formula & case & theory & remark & result \\
\hline
As dangling bond (backed by two Ga) with S in place of the As near the interface of Al2O3 on As-terminated GaAs(001) & 0.7 Å deep in GaAs, interface 1, top As-terminated GaAs(001)/Al$_{2}$O$_{3}$ interface & HISS & one site in one model; a metastable level in HSE06; the carrier is trapped on other atoms nearby; the same calculation in HSE06 missed its lab check & ε(+1/0) − E$_{VBM}$, GaAs 0.05 eV \\
Ga-on-As substitution close to the HfO$_{2}$/GaAs(110) heterointerface & at 1.1 Å into GaAs off interface 1, the GaAs (110) upper face bordering HfO$_{2}$, with bonds to 3 Ga and 1 Hf & HISS & one site in one model; not converged with the cell's size; the same calculation in HSE06 missed its lab check & ε(0/-1) − E$_{VBM}$, GaAs 1.19 eV; ε(-1/-2) − E$_{VBM}$, GaAs 1.31 eV \\